DFT results

rock-salt MgO with 4 Be for Mg in 16 formula units (one quasi-random cell, (001) film clamped to the lattice of TiN, space group P1, pseudocubic axes a ≤ b, single domain at 0 K and fixed strain) was studied in r2SCAN+rVV10 with PBEsol's Born charges and ε∞ (remark: this method missed its lab check; r2SCAN+rVV10 misses the rise in permittivity seen in real (Be,Mg)O films), where its mean static dielectric constant ε_0 equals 10.0, its static dielectric constant ε_s normal to the film plane equals 8.90, its static dielectric constant ε_0 in the a direction equals 10.3, its static permittivity in the b direction equals 10.7 and its total (ionic + electronic) dielectric constant in the c direction equals 8.93.
C-doped InAs (F-43m, 6.6×10²⁰ cm⁻³, 3.7% of As sites substituted) (regular array of uncharged dopant atoms, r2SCAN+rVV10-optimized cell of the undoped host, spin-orbit effects omitted) was studied in TASK on r2SCAN geometries (remark: the same calculation in HSE06 missed its lab check), where its calculated hole-induced band gap change in the pristine host (jellium model, equal carrier density) equals 0.014 eV, its blue shift of the absorption edge of the undoped host at the same hole concentration in jellium equals 0.416 eV, its optical effective mass of the undoped host with the same number of holes in a jellium background equals 0.467 m_0 and its ħω_p (unscreened, undoped host with jellium background, equal hole density) equals 1.39 eV.
A free-standing 1.16 nm thick (100) film of Ir in Fm-3m (6 atomic layers, with 6.7 Cl atoms/nm² adsorbed in an ordered layer on the top face, 300 K, current along [011]) was studied in DFT-r2SCAN (remark: not checked against measurements), where its width-normalised ballistic conductance for a chemical potential shift of -0.2 eV equals 19.9 G₀/nm, its width-normalised ballistic conductance for a chemical potential shift of -0.1 eV equals 18.1 G₀/nm, its width-normalised ballistic conductance for a chemical potential shift of +0.1 eV equals 17.2 G₀/nm and its width-normalised ballistic conductance for a chemical potential shift of +0.2 eV equals 17.0 G₀/nm.
Within DFT-PBEsol, the band of the Si-H stretch of SiH bonded to four Si (one mode per cell) at the reacting site after the step SiH3CH3(g) → SiH2CH3* + H* (at an adatom and the nearest rest atom (bare Si and bare Si)) on clean Si(111)-2×2 with adatoms (1.5 nm² surface cell) (remark: not checked against measurements; the product may have lower forms; rough, from few k-points) is found to have an infrared band strength per cell, summed over the two in-plane axes of 2.1 km/mol.
absorbed moisture (a single H2O, molecular or as two -OH groups) in amorphous indium-gallium-zinc oxide with a metal atom ratio of 2:1:2 (at a site beside a void where it rests at charge 0 as two hydroxyls, with O bonded to Zn at 1.90 Å, In at 2.18 Å, and O bonded to Zn at 2.06 Å, Zn at 2.16 Å, Zn at 2.22 Å, Fermi level at the conduction band minimum, against water vapour) was studied in HISS (remark: a learned potential made the glass; not checked against measurements, and a related check on crystals missed; without dispersion; one site in one model; includes a lasting rearrangement of the glass), where its ΔE_f (charge 0) equals -0.59 eV.
Within r2SCAN ΔSCF on r2SCAN+rVV10 geometries, a surface Ge atom (bonded to 3 Ge, and to N of the adsorbate; 0.6 Å below the adsorbate-free surface's top heavy atom) beside reacted NF3 (split into F2N (on Ge) and F (on Ge)) on adsorbate-free Ge(100) with buckled Ge-Ge dimers in a p(2×2) arrangement (surface coverage 0.78 nm⁻²) (remark: a 3p hole stands in for the 3d one; other products may be lower) is found to have a Ge 3d5/2 core-level binding energy (CLBE, from the surface's pre-adsorption vacuum level, aligned to one measured peak) of 34.07 eV, a Ge 3d5/2 core-level shift with respect to the substrate line of 0.27 eV, a ΔBE_initial(Ge 3d5/2) vs. substrate peak of 0.10 eV and a ΔBE_final(Ge 3d5/2) vs. substrate peak of 0.17 eV.
Within HSE06 on r2SCAN geometries, an In atom (bonded to 6 O; 3.55 Å from the defect) at an O vacancy (charge 0; the missing O was bonded to 2 In and 1 Ga; nearest metals In at 1.5 Å, In at 1.8 Å, Ga at 1.9 Å, Ga at 3.5 Å and In at 3.6 Å) in amorphous oxide of In and Ga in the atomic ratio 2:1 (remark: such values missed their lab check, which had only other elements; a learned potential made the glass) is found to have a ¹¹⁵In quadrupole coupling C_Q (eQV_zz/h) of -199 MHz.
Within ωB97M-V//r2SCAN+rVV10, the etch step (*O)3Si(OH) + HF(g) + MeOH(g) → (*O)3SiF + CH3OH(g) + H2O(g) (HF replacing OH, with MeOH as the proton's relay) on α-cristobalite SiO2(101) with a single-silanol density of 4.9 × 10^14 cm⁻² (1.63 nm² supercell) (remark: not checked against measurements) is found to have a ΔE_co-ads of the two molecules prior to reaction (negative means binding) of -1.32 eV, a net reaction energy including product desorption, relative to the separated reactants of -0.31 eV, a ΔE from separated reactants to adsorbed products, prior to desorption of -1.34 eV and a total desorption energy of both gaseous products of 1.03 eV.
a short-circuited Pt(001)/PbTiO3(001)/Pt(001) capacitor with a tetragonal P4mm film (13 cation planes thick, ending in TiO2, fcc Pt strained to fit the film, abrupt single-domain model) was studied in PBEsol on r2SCAN+rVV10 geometries (remark: the same calculation in HSE06 missed its lab check; a band edge is near the Fermi level in r2SCAN+rVV10, so carriers may spill into the film), where its electron SBH at the interface on the tail side of the polarization vector equals 0.62 eV, its electron barrier height for polarization directed toward the interface equals 0.10 eV, its hole SBH at the interface on the tail side of the polarization vector equals 1.05 eV and its hole Schottky barrier height with polarization pointing toward the interface equals 1.57 eV.
The reaction [C2H4O]H* + MoCl5 → [C2H4O]MoCl4* + HCl at a full inhibitor layer of ethanol (bound by EtOH → C2H5O* + ½ H2; 4.2 per nm²) on clean Pt(111) (surface cell area 1.67 nm², p = 10 Pa) was studied in transition-state theory on r2SCAN+rVV10 (remark: not checked against measurements; the reference layer relaxed to a lower form; with estimated vibrations), where its log10 of the site-normalized net reaction rate in s⁻¹ at 250 °C, with competing channels neglected equals 1.5, its log10 of the site-normalized net reaction rate in s⁻¹ at 400 °C, with competing channels neglected equals 1.1 and its log10 of the site-normalized net reaction rate in s⁻¹ at 550 °C, with competing channels neglected equals 0.7.
Within r2SCAN+rVV10, antipolar orthorhombic (Pbca) Hf0.5Zr0.5O2 with Gd on 12.5% of the cation sites, Ce on 6.25% of the cation sites and compensating vacancies on 3.12% of the O sites (stress-free, one quasi-random Hf13Zr13Gd4Ce2O62 cell) (remark: the antipolar phase is strongly distorted) is found to have an effective coordination number (ECN) of Ce of 7.5, an average length of bonds to Ce of 2.320 Å, an effective coordination number (ECN) of O of 3.4 and an average length of bonds to O of 2.162 Å.
Cl-for-Se substitution in a freestanding 2H-phase WSe2 monolayer was studied in rev-vdW-DF2, where its preferred charge state when the Fermi level lies at the middle of the band gap equals 1 e.
Within transition-state theory with Eckart tunneling on r2SCAN-D4//ωB97X-D3(BJ), the gas-phase reaction Si(OCH3)3(CH2CH2CH3) + cyclo[OSiH2OSiH2] → Si(OCH3)2(CH2CH2CH3)(OSiH2OSiH2OCH3) (second reactant: a molecular model of a siloxane ring of two Si; surface modeled: silica) (remark: not checked against measurements; overstated, as the saddle lies below the reactants) is found to have a common logarithm of the high-pressure limiting rate coefficient in cm³ molecule⁻¹ s⁻¹ at 100 °C of -16.4, a common logarithm of the high-pressure limiting rate coefficient in cm³ molecule⁻¹ s⁻¹ at 200 °C of -16.3, a common logarithm of the high-pressure limiting rate coefficient in cm³ molecule⁻¹ s⁻¹ at 300 °C of -16.3 and a common logarithm of the high-pressure limiting rate coefficient in cm³ molecule⁻¹ s⁻¹ at 400 °C of -16.2.
Within DD-RSH-CAM + a hydrogenic model with r2SCAN's band mass, S on As's site in zinc-blende GaAs in F-43m (remark: spin-orbit coupling matters here, and is left out; this method missed its lab check) is found to have a charge-state transition level (+1/0) referenced to the VBM of 1.57 eV and a charge-state transition level (+1/0) under the CBM of 0.00 eV. Experimentally, GaAs (F-43m) has a defect level below the conduction band of 5.87 meV, or 0.00587 eV (for S, donor) and a defect level below the conduction band of 5.9 meV (for S, donor).
Within r2SCAN-D4//ωB97X-D3(BJ), dissociative attachment (e + ZrBr → Zr + Br⁻, gas phase) (remark: not checked against measurements; a ground state's spin is unsure; an atom's spin-orbit lowering may be too small) is found to have a 0 K thermochemical limit for the reaction of 1.14 eV.
NFCl → NF + Cl (gas phase) was studied in ωB97M-V//ωB97X-D3(BJ) (remark: not checked against measurements), where its ΔE_diss(0 K) equals 2.05 eV.
Within r2SCAN+rVV10, the reaction Ge2H6(g) → GeH3* + GeH3* (dissociative adsorption; GeH3 goes to the Si atom and GeH3 to the Ge atom) at the two atoms of one dimer (bare Si and bare Ge) on pseudomorphic Si0.5Ge0.5(001)-2×1 on the Si lattice (−2.0% strain), with co-adsorbed H on sites surrounding the reaction site (2.36 nm² supercell) (remark: one random arrangement of the alloy; other bonds change too; the product isn't quite the equation's) is found to have a zero-point energy correction to the reaction energy from the separated reactants to the product of -0.02 eV.
the reaction CH3CH2CH3(a) → CH3CHCH3(a) + H(a) on Al-terminated γ-TiAl(110) was studied in rev-vdW-DF2 (remark: this method missed its lab check), where its activation energy from the adsorbed reactant equals 1.47 eV and its transition-state energy relative to the gas-phase reactant equals 1.20 eV.
Within RPBE//rev-vdW-DF2, the elementary step SiCl3F* + * → SiCl2F* + Cl* on CoSi2(111) with Si termination (remark: the reactant is unbound in this method, so this means little) is found to have an activation energy from the adsorbed reactant of 1.34 eV.
Within optB88-vdW//rev-vdW-DF2, AlHI2* → AlI2* + H* on Al/Rh-terminated RhAl(110) (remark: this method puts whole depositions too far uphill; a bond is so stretched that an adsorbate may be little more than its pieces; a pose with a barely broken bond is lower) is found to have a Δ_rE for separately adsorbed species of -0.06 eV.
The reaction MoOCl4 → MoOCl3* + Cl* at a full inhibitor layer of butylphosphonic acid (bound by BuPO3H2 → PC4H10O3* + ½ H2; 5.9 per nm²), less one molecule per cell, on clean Mo(110) (surface cell area 1.54 nm²) was studied in rev-vdW-DF2//r2SCAN+rVV10 (remark: not checked against measurements; a product has no bond to the surface, and might desorb; the inhibitors move aside, over an unknown barrier; the reference layer relaxed to a lower form), where its energy of the adsorbed products relative to the separated reactants equals -1.70 eV.
Within DFT-PBEsol, 2D SnS (monolayer, SnS prototype) (-2% zigzag strain, transverse lattice parameter fixed, optimized from a polar starting geometry) (remark: not checked against measurements) is found to have a σ_AC (2D stress along armchair, positive for tension) of -0.35 N/m and a 2D membrane stress in the zigzag (ZZ) direction (+ tensile, − compressive) of -0.84 N/m.
An O atom (bonded to 1 In and 2 Ga; 2.46 Å from the defect) at an O vacancy (charge +2; the missing O was bonded to 1 Ga and 2 Zn; nearest metals Zn at 2.0 Å, Ga at 2.1 Å, Zn at 2.3 Å, In at 3.5 Å and Ga at 3.6 Å) in amorphous In-Ga-Zn oxide (In:Ga:Zn = 4:2:3) was studied in HSE06 on r2SCAN geometries (remark: such values missed their lab check; a learned potential made the glass), where its NQCC C_Q for ¹⁷O equals 5.83 MHz.
Within ωB97M-V//PBE0-D3(BJ), the gas-phase reaction SbH3 + H2O → SbH2(OH) + H2 (remark: not checked against measurements) is found to have a ΔrH(298 K) of 18.3 kJ/mol, a reaction Gibbs free energy at 298 K and 1 bar of 23 kJ/mol, a reaction Gibbs free energy at 500 K and 1 bar of 26 kJ/mol and a reaction Gibbs free energy at 700 K and 1 bar of 27 kJ/mol.
Within DFT-HSE06, vacancy–substitutional complex V_Se–Cr_Mo in a freestanding 2H-MoSe2 sheet (remark: a hybrid suits the metal reservoir poorly; not checked against measurements) is found to have a formation energy when neutral (from bcc Cr, bcc Mo and solid Se) of 3.83 eV.
Within r2SCAN+rVV10, polar orthorhombic HfO2 (space group Pca2_1) with 12.5% of the cations replaced by Lu and 12.5% by Nb (σ = 0, single SQS configuration, Hf24Lu4Nb4O64) is found to have an effective coordination number (ECN) of O of 3.3 and an average length of bonds to O of 2.123 Å.
[MoO4]2- (solvent: water) (tetrahedral shape, 2S + 1 = 1) was studied in B3LYP-D4/C-PCM with no outer waters, where its Mo–O bond length for the oxo ligand equals 1.773 Å.
Within CCSD(T)//ωB97X-D3(BJ), the gas-phase reaction MoOF4 + HOSiH2OSiH2OH → MoO(OSiH2OSiH2OH)F3 + HF (second reactant: a molecular model of a pair of neighbouring silanols; surface modeled: silica) (remark: not checked against measurements; the new group bends back onto the metal, which a surface may not allow) is found to have a reaction enthalpy ΔH_r (298 K) of -56.0 kJ/mol.
Within r2SCAN+rVV10, polar orthorhombic (Pca21) Hf0.5Zr0.5O2 with Ca on 3.12% of the cation sites and compensating vacancies on 1.56% of the O sites ((111) film at 0% biaxial strain, one quasi-random Zr16Hf15CaO63 cell) is found to have an average AIM (Bader) charge of Ca of 1.58 e, an average AIM (Bader) charge of Hf of 2.73 e, an average AIM (Bader) charge of Zr of 2.69 e and an average AIM (Bader) charge of O of -1.36 e.
Within RPBE//rev-vdW-DF2, CH3N(C)CH2CH(CH2)O adsorbed on the Ni(111) surface (remark: the same calculation in rev-vdW-DF2 missed its lab check) is found to have a ΔE_form (ref. CH4(g), NH3(g), H2O(g), H2(g)) of 7.71 eV.
Within optB88-vdW//r2SCAN+rVV10, HfCl4 adsorbed on a full inhibitor layer of CF3COOH (bound by CF3COOH + NH2* → C2O2F3* + NH3; 3.4 per nm²) on amorphous Si3N4 with 4.3 NH2 and 4.3 NH per nm² (1.16 nm² cell) (remark: not checked against measurements; one patch of a glass that a learned potential made; the slab has a lower form) is found to have an energy of molecular adsorption, with negative values meaning bound of -1.00 eV.
Within DFT (LDA), wurtzite GaN co-doped with Zn (8.33% of cation sites) and Hf (8.33% of cation sites) ((0001) growth plane, -2% biaxial strain, disorder represented by a single quasi-random Ga40Zn4Hf4N48 supercell) (remark: not checked against measurements) is found to have a longitudinal acoustic velocity along c (open circuit) of 7.52 km/s.